Calculated properties

Task: estimate the r2SCAN meta-GGA result for RbNbMoO$_6$ [No. 143].
Answer: energy above the convex hull 47 meV atom⁻¹, cohesive energy per atom 5.77 eV atom⁻¹ and ρ 4.10 g/cm³